Q: What does vdW-DF2 give for SrBa<sub>2</sub>As<sub>2</sub> (space group P-3m1) (remark: without LO-TO splitting)?
A: The top zone-centre optical mode is 134 1/cm.

Q: What does PET-MAD-S 1.6 (machine-learned potential) give for InPd (space group Pnma) (remark: without LO-TO splitting)?
A: The top zone-centre optical mode is 186 1/cm.

Task: estimate the PET-OMAD-S (machine-learned potential) result for Mg<sub>2</sub>BaP<sub>2</sub> (space group I4/mmm) (remark: without LO-TO splitting).
Answer: top zone-centre optical mode 343 1/cm

Q: What does r2SCAN meta-GGA give for CuPd<sub>3</sub> (space group I4/mmm) (remark: without LO-TO splitting)?
A: The top zone-centre optical mode is 225 1/cm.

Task: estimate the EAM (force field) result for CuTa<sub>3</sub> (space group Pm-3n) (remark: without LO-TO splitting).
Answer: top zone-centre optical mode 232 1/cm

Q: What does r2SCAN meta-GGA give for cubic GaMn<sub>3</sub> (space group Fm-3m) (remark: doubtful; without LO-TO splitting)?
A: The top zone-centre optical mode is 218 1/cm.

Task: estimate the DFT (PBEsol) result for Be<sub>2</sub>RbF<sub>5</sub> (space group C2) ([001], [010] shear strain component = +6.75%) (remark: without LO-TO splitting).
Answer: top zone-centre optical mode 951 1/cm

Task: estimate the HSE12 result for δ-AuSn (space group P63/mmc) (-1% uniaxial strain along [0001]) (remark: without LO-TO splitting).
Answer: top zone-centre optical mode 165 1/cm

Q: What does DFT (PBEsol) give for PbSnIn<sub>2</sub> (space group I-4m2) (uniaxial [010] strain of +2%) (remark: without LO-TO splitting)?
A: The top zone-centre optical mode is 104 1/cm.

Q: What does HSE06 hybrid DFT give for HfNi5 (space group Cmmm) (on the lattice of HfPd5) (remark: doubtful; without LO-TO splitting)?
A: The top zone-centre optical mode is 238 1/cm.

Q: What does PET-OMat-S (machine-learned potential) give for AgLu<sub>2</sub>Mg (space group Fm-3m) (remark: without LO-TO splitting)?
A: The top zone-centre optical mode is 227 1/cm.

Task: estimate the DFT (PBEsol) result for K<sub>2</sub>GeH<sub>6</sub> (space group P-3m1) (using the K<sub>2</sub>SiH<sub>6</sub> cell parameters) (remark: without LO-TO splitting).
Answer: top zone-centre optical mode 1656 1/cm

Q: What does r2SCAN meta-GGA give for In<sub>7</sub>P<sub>2</sub>As<sub>2</sub>Sb<sub>3</sub> (space group R3m) (uniaxial [0001] strain of -2.4%) (remark: without LO-TO splitting)?
A: The top zone-centre optical mode is 315 1/cm.

Q: What does HSE06 hybrid DFT give for GaAgSc (space group P-6m2) (remark: without LO-TO splitting)?
A: The top zone-centre optical mode is 212 1/cm.

Task: estimate the DFT (PBEsol) result for BaCd2O3 (space group P-3m1) (remark: without LO-TO splitting).
Answer: top zone-centre optical mode 433 1/cm

Task: estimate the DFT (PBEsol) result for InCd<sub>2</sub>CuSe<sub>4</sub> (space group Cm) (+2% (010) biaxial strain, out-of-plane dimension fixed) (remark: without LO-TO splitting).
Answer: top zone-centre optical mode 191 1/cm

Task: estimate the r2SCAN meta-GGA result for ScAsS (space group P4/nmm) (remark: without LO-TO splitting).
Answer: top zone-centre optical mode 282 1/cm

Q: What does DFT (PBEsol) give for RuWNbC<sub>3</sub> (space group Amm2) (remark: without LO-TO splitting)?
A: The top zone-centre optical mode is 693 1/cm.

Task: estimate the r2SCAN meta-GGA result for SrGa2Se2Te2 (space group Cccm) (on the lattice of BaGa2Se2Te2) (remark: without LO-TO splitting).
Answer: top zone-centre optical mode 259 1/cm

Q: What does DFT (PBEsol) give for Rb3Li2I5 (space group Imm2) (on the lattice of Cs3Li2I5) (remark: without LO-TO splitting)?
A: The top zone-centre optical mode is 293 1/cm.

Q: What does r2SCAN meta-GGA give for ZnSn<sub>4</sub>S<sub>2</sub>Se<sub>3</sub> (space group Imm2) (using the Cd<sub>4</sub>ZnS<sub>2</sub>Se<sub>3</sub> cell parameters) (remark: without LO-TO splitting)?
A: The top zone-centre optical mode is 305 1/cm.

Q: What does r2SCAN meta-GGA give for Ag<sub>8</sub>ScHf (space group P4/m) (remark: without LO-TO splitting)?
A: The top zone-centre optical mode is 214 1/cm.

Q: What does r2SCAN meta-GGA give for WGe2 (space group I4/mmm) (+0.5% uniaxial strain along [110]) (remark: without LO-TO splitting)?
A: The top zone-centre optical mode is 272 1/cm.

Q: What does HSE06 hybrid DFT give for ZnAu<sub>2</sub>Cl<sub>4</sub> (space group I-42m) (remark: without LO-TO splitting)?
A: The top zone-centre optical mode is 274 1/cm.

Task: estimate the r2SCAN+D3(BJ)-ATM result for V<sub>2</sub>Cu<sub>2</sub>MgBaO<sub>8</sub> (space group P-3) (remark: without LO-TO splitting).
Answer: top zone-centre optical mode 845 1/cm

Task: estimate the DFT (PBEsol) result for Co3PtGeSi3 (space group R3) (remark: without LO-TO splitting).
Answer: top zone-centre optical mode 389 1/cm

Task: estimate the EAM (force field) result for AuPd<sub>2</sub>Zr (space group I4/mmm) (remark: without LO-TO splitting).
Answer: top zone-centre optical mode 196 1/cm

Q: What does PBE0 give for Hg<sub>2</sub>LiBSe<sub>4</sub> (space group I-4) (biaxially strained by +3% in the (001) plane) (remark: without LO-TO splitting)?
A: The top zone-centre optical mode is 565 1/cm.

Task: estimate the rVV10 result for As2Sb2S3Te3 (space group R-3m) (remark: without LO-TO splitting).
Answer: top zone-centre optical mode 247 1/cm

Q: What does DFT (PBEsol) give for AuRb<sub>2</sub>As (space group Cmcm) (using the Cs<sub>2</sub>AuAs cell parameters) (remark: without LO-TO splitting)?
A: The top zone-centre optical mode is 200 1/cm.

Q: What does r2SCAN meta-GGA give for Hg<sub>3</sub>Cd<sub>2</sub>S<sub>3</sub>Se<sub>2</sub> (space group Imm2) (biaxially strained by +2.4% in the (001) plane) (remark: without LO-TO splitting)?
A: The top zone-centre optical mode is 256 1/cm.

Q: What does MACE-MPA-0 (machine-learned potential) give for Ga<sub>2</sub>AsSb (space group P3m1) (uniaxial [11-20] strain of +2.4%) (remark: without LO-TO splitting)?
A: The top zone-centre optical mode is 231 1/cm.